Simulation summary

r²SCAN+rVV10 predicts that rhodium (111) surface, bare before adsorption, with 5.4 × 10¹⁴ Cl atoms/cm² adsorbed (simulation cell with a 0.75 nm² cross-section parallel to the surface) (remark: from a provisional projection; r2SCAN+rVV10's magnetism here may be an artefact) has an initial-state average ICOHP of the back bonds to Rh left unbroken, for surface Rh that gains 1 added Cl neighbors of -1.27 eV and a post-modification mean ICOHP of surviving Rh-Rh back bonds at surface Rh bonded to 1 added Cl of -1.20 eV.